First-principles data

## diamond cubic silicon, Sn(Si)–Ga(Si) center, charge 0, spin 1/2, about C3v symmetry, nucleus: Si with 4 Si at 2.35 to 2.36 Å, 7.74 Å from the atom with the most spin, mean of 3 alike
DD-PBE0 on HSE06 geometries results
remark: probably depends on the cell's size; the isotropic part lacks core polarization
isotropic hyperfine constant a(²⁹Si): -2.37 MHz
anisotropic ²⁹Si hyperfine constant b (A∥ = a + 2b): -1.67 MHz